step NH2* + O* → NH* + OH* on TaSi2(10-12) with Si termination; r2SCAN+rVV10//rev-vdW-DF2 (remark: the same calculation in rev-vdW-DF2 missed its lab check; the surface itself rearranges; the barrier may be too low, as DFT didn't follow the whole path); barrier height from the separately adsorbed reactants 1.23 eV